Simulation summary

- KCuSn4Te5 (I-4): DFT-HSE06 calculated band gap 0.98 eV
- Au$_{2}$BaP$_{4}$ (Fddd, no. 70): r²SCAN+rVV10 (remark: without LO-TO splitting) top optical phonon 456 cm-1
- CaCr2Al20 (Fd-3m): DFT-r2SCAN (remark: the magnetic order is undecided) largest atomic moment 1.71 μB, magnetisation 0.10 T, size of the spin polarisation at Fermi level 10 %
- Co2AlB2 (Cmmm), no spin: DFT-r2SCAN volume 8.8 Å³/atom